DD-PBE0 on HSE06 geometries gives the tantalum–silicon complex (TaHf–SiHf) in o-HfO$_{2}$ (Pca2$_{1}$) (charge -2, spin 1/2, about C1 symmetry, nucleus: Ta with 7 O at 1.99 to 2.34 Å, part of the defect and with the most spin) (remark: transition-metal guests' couplings missed their lab check; much of the isotropic part may be the PAW potential's error; the PAW potential made test molecules' isotropic parts too large; the electron may be partly the host's own; the orbital term is left out, and may be large; the isotropic part lacks core polarization) an isotropic hyperfine coupling constant of ¹⁸¹Ta of -554 MHz.